Simulation summary

HSE06 run on In vacancy near the interface of Al2O3 on cation-terminated In0.5Ga0.5As(001), 0.3 Å into the In0.5Ga0.5As from interface 2, the lower cation-terminated (001) face of In0.5Ga0.5As against Al2O3, at a site bonded to 2 As + 3 O (remark: one site in one model; this method missed its lab check) finished: isotropic HFCC (75As) of the atom with the largest spin population, charge state +2 = 39.7 MHz